Simulation summary

r2SCAN+rVV10 predicts that Mg3As2 (magnesium arsenide) (I41/acd) has a G-modulus of 26 GPa and a Young's modulus (Y) of 67 GPa. DFT-r2SCAN gives the lithium tantalum telluride Li3TaTe4 (I-42m) (temperature: 300) a κph ∥ c (300 K, BTE, r2SCAN) of 1.07 W m⁻¹ K⁻¹. DFT-r2SCAN predicts that the tungsten aluminum carbide WAl2C2 (P-6m2) has a compression modulus of 205 GPa. r2SCAN+rVV10 gives the calcium scandium selenide CaSc2Se4 (P2/m) a lattice contribution to the thermal conductivity along a at 300 K (Boltzmann transport, r2SCAN functional) of 6.30 W m⁻¹ K⁻¹, a κph(300 K) parallel to b from the Peierls–Boltzmann equation at the r²SCAN level of 7.75 W m⁻¹ K⁻¹, a κph ∥ c (300 K, BTE, r2SCAN) of 4.15 W m⁻¹ K⁻¹, a phonon mean free path at 50% cumulative lattice thermal conductivity at 300 K (BTE, r2SCAN) of 21.6 nm, a directionally averaged lattice thermal conductivity κl at 300 K for a monoisotopic composition (Peierls–Boltzmann equation, r2SCAN) of 6.07 W m⁻¹ K⁻¹ and a four-phonon contribution to the total scattering rate of heat-carrying phonons at 300 K (BTE, r2SCAN) of 5.4 %. DFT-r2SCAN gives Be3CrN4 (P-43m) a D_calc of 3.44 g/cm³, an E_compound − E_competing phases of 141 meV per atom and a cohesion energy of 5.09 eV/atom. phonons alone in r2SCAN, at 300 K predicts that AsCu6Se (P4mm) (spin-orbit: if heavy) has a phonon-limited electrical resistivity at 300 K (r2SCAN, including any spin-orbit correction) of 27.25 μΩ cm and an electron MFP at 300 K (r²SCAN, incl. SOC correction if any) of 5.1 nm. DFT-PBEsol gives CuAu-type InMg a compression modulus of 45 GPa. DFT-r2SCAN gives B4P4Zn (R-3m) a V/N of 13 A^3/atom. r2SCAN, from the optical spectrum predicts that the calcium hafnium hydride CaHfH4 (I41/amd) has a plasma frequency of the conduction electrons of 3.89 eV. r2SCAN+rVV10 gives the (0001) surface plane of indium tantalum sulfide In3TaS2 (R3m) a surface energy γ of 0.5 J/m^2. r2SCAN+rVV10, with independent particles gives Bi2SiZn (I-42d) an imaginary refractive index k of the film at 365 nm of 2.67 and a film n at 365 nm of 3.43. DFT-r2SCAN gives YbCu2Al (P63/mmc) a V/N of 18 A^3/atom.